Calculated properties

* one Ne atom on defective freestanding ML 1H-WSe₂ (single Se vacancy in the top plane), at the transition state for passing through: r²SCAN+rVV10 (remark: bonds of the sheet break open; new bonds form within the sheet) pore widening as mean in-plane displacement of the nearest Se atoms away from the guest 0.60 Å, max. atomic displacement (sheet) 1.64 Å, strain energy of the sheet 5.39 eV, total magnetic moment μ_tot (spin contribution) 0.00 Bohr magnetons
* single CO molecule on a free-standing h-BN monolayer with a triangular vacancy of six B and three N atoms, each of its 9 rim atoms terminated by one H, at the transition state for passing through: r²SCAN+rVV10 pore widening as mean in-plane displacement of the nearest H atoms away from the guest 0.07 Å, pore widening as mean in-plane displacement of the nearest N atoms away from the guest 0.03 Å